transition-state theory on rev-vdW-DF2//r2SCAN+rVV10 predicts that the etch step (*Si)2(*SiCl)SnCl → the surface without it + SnCl2(g) (SnCl2 leaving, with its neighbour's Cl; Sn in place of the reacting Si atom) on Cl-terminated Si(100)-(2×1) (one Cl per dimer atom) (cell area 1.18 nm²) (remark: r2SCAN+rVV10 missed its lab check on barriers; a structure isn't fully relaxed; for the first to leave a perfect terrace; the products lie above the transition state; the saddle may be that of another motion) has a base-10 logarithm of the rate constant k (s⁻¹) for crossing the activation barrier at 25 °C of -39.9, a base-10 logarithm of the rate constant k (s⁻¹) for crossing the activation barrier at 250 °C of -16.3 and a base-10 logarithm of the rate constant k (s⁻¹) for crossing the activation barrier at 600 °C of -3.7.
optB88-vdW//rev-vdW-DF2 gives atomic I adsorbed on Ni/Si-terminated NiSi(111) precovered with 1.3 iPr-amd per nm² (1.54 nm² cell, iPr-amd: N,N'-diisopropylacetamidinate) (remark: the same calculation in rev-vdW-DF2 missed its lab check on clean surfaces; the layer rearranges into a higher form than its reference, and a lower one may exist; the clean surface's cell may differ in width) an adsorption energy relative to that on the clean surface (positive = destabilized) of 0.17 eV.
binary-encounter-Bethe (BEB) theory on Hartree-Fock orbitals with an ωB97M-V threshold predicts that gaseous In(NHMe) (name: (methylamido)indium) (remark: not checked against measurements) has an ionization rate constant Kiz for Maxwellian electrons at Te = 2 eV of 9.1e-16 m³/s and an ionization rate constant Kiz for Maxwellian electrons at Te = 3 eV of 4.9e-15 m³/s.
ωB97X-D3(BJ) gives the transition state of the gas-phase ligand exchange Ti(CH3)2Cp2 + AlH3 → TiH(CH3)2Cp + AlH2Cp (step 1 of the 2-step singlet mechanism) a Ti-C internuclear distance for the bond broken in going from reactants to products of 2.45 Å, a Mayer bond order (MBO) of the Ti–C bond cleaved during the reaction of 1.56, an Al-H internuclear distance for the bond broken in going from reactants to products of 1.58 Å, a Mayer bond order (MBO) of the Al–H bond cleaved during the reaction of 0.80, a Ti-H internuclear distance for the bond formed in going from reactants to products of 2.47 Å and a Ti-H MBO (bond formed on reaction) of 0.15.
RPBE predicts that Ti diffusion in bulk fcc Cu (remark: the same calculation in r2SCAN missed its lab check) has a vacancy-mediated migration barrier of substitutional Ti on Cu sites, as an Ti–vacancy pair of 0.63 eV.
RPBE//rev-vdW-DF2 gives the reaction SiH4* → SiH3* + H* on Si-terminated CoSi2(111) precovered with 6.3 CH2CHCH2 per nm² (supercell area of 1.12 nm²) (remark: the surface itself rearranges; the barrier may be too high, as the path starts above the reactants' lowest state; the layer rearranges into a higher form than its reference, and a lower one may exist; the search may have missed a lower arrangement of the layer; the barrier may be too low, as DFT didn't follow the whole path; the reactant is unbound in this method, so this means little) an Ea from the adsorbed reactant of 2.78 eV.
optB88-vdW on rev-vdW-DF2 geometries gives an ordered monolayer of the carboxylic acid C8H8O2 (R-COOH → RCOO* + ½ H2, R = benzyl) on (110) face of bare molybdenum (remark: this kind of calculation missed its lab check; at one density or more, a carboxylate has bent over, and binds through its carbon too) a packing density with the lowest energy per molecule among 3.58, 4.09 and 4.77 of 4.09 molecules/nm².
PBEsol on r2SCAN geometries predicts that K solute in hexagonal Ru (P6_3/mmc) (remark: the same calculation in r2SCAN missed its lab check on differences between solutes) has a Q_vac (equilibrium, from the most stable site) of 4.22 eV.
r2SCAN ΔSCF gives a Zn atom (neighbours O at 1.90, 1.95 and 2.08 Å; H at 1.61 Å; nearest metal In at 3.21 Å; 1.61 Å from the defect) at interstitial H (charge -1; as H on metal; nearest metals Zn at 1.6 Å, Ga at 1.8 Å, Zn at 2.9 Å, Ga at 3.0 Å and Ga at 3.3 Å) in amorphous indium gallium zinc oxide with an atomic ratio of In:Ga:Zn = 1:1:2 (remark: not checked against measurements; a learned potential made the glass; usually not the lowest form at this charge; includes a lasting rearrangement of the glass; without the cell's charged background, about 0.2 eV higher per unit of positive charge) a Zn 2p core-level shift (CLS) from the mean Zn binding energy in the pristine film of -0.57 eV.
PBEsol ΔSCF on r2SCAN+rVV10 geometries predicts that an N atom (in C16H41HfN4; bonded to 2 C and Hf; N-C 1.46 Å, N-Hf 2.11 Å) of reacted Hf(NEt2)4 (turned into C16H41HfN4 (with H from the slab, on O)) on silanol-terminated SiO2 (α-cristobalite, (101) face) with 4.9 single ≡Si–OH sites per nm² (adsorbate coverage of 0.61 per nm²) (remark: not checked against measurements; other products may be lower) has a ΔEB(N 1s) vs. N bonded to 2 C and Hf in gas-phase Hf[N(C2H5)2]4 of -0.55 eV.
ωB97X-D3(BJ) predicts that gaseous TiCl4(py) (name: tetrachloro(pyridine)titanium) has a Ti–Cl distance (center to ligand) of 2.193 Å, a Ti-N internuclear distance of 2.332 Å, a smallest Cl–Ti–Cl valence angle of 96 deg, a largest chlorine–titanium–chlorine bond angle of 120 deg, a smallest angle subtended at titanium by its chlorine and nitrogen neighbours of 83 deg and a widest angle at titanium between Ti–Cl and Ti–N bonds of 178 deg.
HSE06 predicts that a single arsenic vacancy near the interface of fully strained Al0.25Ga0.75As on (001)-oriented GaAs (at a depth of 7.8 Å in the Al0.25Ga0.75As from interface 2, with 1 Al + 3 Ga as nearest neighbors) (remark: one site in one model; one charge is only metastable; this method missed its lab check) has a vertical CTL from q = +2 to q = +1 with respect to the GaAs VBM of 0.38 eV, an ionic relaxation energy in charge state +1 after a vertical transition from charge state +2 of 0.69 eV and a mass-weighted structural difference between the equilibrium geometries in charge states +2 and +1 of 10.3 amu^½ Å.